Task: estimate the rev-vdW-DF2 result for an ordered monolayer of the carboxylic acid C11H5F17O2 (R-COOH → RCOO* + H*, R = 1H,1H,2H,2H-perfluorodecyl, H* on a surface anion) on HfO₂(001) (monoclinic, clean surface) (1.9 molecules per nm², 1 per cell) (remark: this kind of calculation missed its lab check; such tilts were far too large; includes a rearrangement of the surface).
Answer: inclination of the molecular tails to the surface normal 63 deg

Task: estimate the rev-vdW-DF2 result for an ordered monolayer of the thiol C11H24OS (R-SH → RS* + ½ H2, R = 11-hydroxyundecyl) on clean Ru(0001) single-crystal surface (5.29 molecules per nm², 1 per cell) (remark: this kind of calculation missed its lab check; such tilts were far too large).
Answer: inclination of the molecular tails to the surface normal 3 deg

Task: estimate the rev-vdW-DF2 result for an ordered monolayer of the thiol C10H5F17S (R-SH → RS* + H*, R = 1H,1H,2H,2H-perfluorodecyl, H* on a surface anion) on clean (0001) facet of α-phase Al₂O₃ (2.56 molecules per nm², 1 per cell) (remark: this kind of calculation missed its lab check; such tilts were far too large).
Answer: inclination of the molecular tails to the surface normal 54 deg

Q: What does rev-vdW-DF2 give for an ordered monolayer of the carboxylic acid C12H24O3 (R-COOH → RCOO* + ½ H2, R = 11-hydroxyundecyl) on clean W(110) single-crystal surface (4.72 molecules per nm², 1 per cell) (remark: this kind of calculation missed its lab check; such tilts were far too large)?
A: The inclination of the molecular tails to the surface normal is 34 deg.